First-principles data

r2SCAN+rVV10 predicts that the reaction Si-H + H2O → Si-OH + H2 of one molecule with one Si-H bond in amorphous hydrogenated silicon carbonitride (a-SiCN:H) containing 39 at.% hydrogen (Si36N22C28H54 model) (at one 1.49 Å bond picked as typical, with the attacked Si bonded to 1 H and 3 C, and the leaving H to 1 Si, with the molecule beside it, before it reacts) (remark: the glass is a bond-switching model) has a Bader charge of the attacked Si of 2.74 e, a Bader charge of the leaving H of -0.68 e, a Bader charge of the molecule's O of -1.25 e and a Bader charge of the transferred H of 0.61 e.
r2SCAN+rVV10 predicts that the reaction Si-CH3 + HBr → Si-Br + CH4 of one molecule with one Si-CH3 bond in Si27C18O45H54 model of organosilicate glass (SiCOH) with a methyl-to-silicon ratio of 2:3 (at one 1.83 Å bond picked for a low transition state, with the attacked Si bonded to 3 O and 1 C, and the leaving C to 3 H and 1 Si at angles of 110°, 110° and 113° to the bond, at the transition state) (remark: the glass is a bond-switching model) has a Bader charge of the attacked Si of 3.15 e, a Bader charge of the leaving C of -0.31 e, a Bader charge of the molecule's Br of -0.68 e and a Bader charge of the transferred H of -0.08 e.